RbTlI2 [R3m]
functional: HSE06
m_e*: 0.38 m0

Sr₆HfO₈ [#225]
functional: PBEsol
m_e*: 0.46 m0